DFT results

With r2SCAN+rVV10, we obtain for oxygen-site sulfur (site 1 of 2) in Ca₂ZrPbO₆ [R3, no. 146] (substitution level 1/24) a substitution energy of 3.51 eV.

Calculations on iridium-site gold in Y₅Ir₃ [P6₃/mcm, no. 193] (substitution level 1/12) with DFT (PBEsol) yield a density of states within about 0.4 eV of the Fermi energy of 0.732 states/eV per atom.

Calculations on oxygen-site phosphorus in Sr₃CaIrO₆ [R-3c, no. 167] (substitution level 1/24) with vdW-DF-cx (remark: doubtful: the moment doesn't fit the electron count, so bands are partly filled on this k-mesh) yield a net μ_spin per cell of 2.707 Bohr magnetons and a largest local magnetic moment (spin contribution) of 0.542 Bohr magnetons.

Calculations on palladium-site nickel in Pd₃In₇ [Im-3m, no. 229] (substitution level 1/12) with DFT (r2SCAN) yield an a-axis length of 9.474 Å, an average bond length at the dopant site (9 nearest neighbors) of 2.728 Å and a change in average atomic volume of -0.799 %.

With DFT (PBEsol), we obtain for a neutral Co vacancy in CaCoC2O6 [R-3] (40-atom cell, from the pure elements) (remark: doubtful) a defect formation energy of 1.00 eV.

With SevenNet-0+D3(BJ) (machine-learned potential), we obtain for Bi₄SnSiO₁₀ [Cm, no. 8] an atomic volume of 14.8 Å^3/atom.

Calculations on selenium-site arsenic (site 4 of 4) in TaW₃S₄Se₄ [Cm, no. 8] (substitution level 1/8) with SevenNet-0 (machine-learned potential) (remark: doubtful: it includes the strain energy of another functional's geometry) yield a substitution energy of 0.89 eV.

With DFT (r2SCAN), we obtain for a neutral cadmium-on-zinc antisite defect (site 1 of 3) in Cd₅Zn₃Se₈ [Cm, no. 8] (pure-element reservoirs, 32-atom supercell) a defect formation energy of 0.03 eV.